Simulation summary

(11-20) wurtzite aluminum monophosphide surface [P63mc], 5.8 Å thick by DFT-PBEsol → E_vac − E_VBM 5.8 eV
Ag7AuZn8 [Pm-3m] by MACE-MPA-0 (machine-learned potential) → formation energy per atom -0.1 eV/atom
Si2CGe [Pmn21], (100) surface, 10.1 Å film by DFT-PBEsol → CBM depth below vacuum 4.6 eV
Ag2In3 [P-3m1], (0001) surface, 5.8 Å film by DFT-PBEsol → E_surf 0.5 J/m²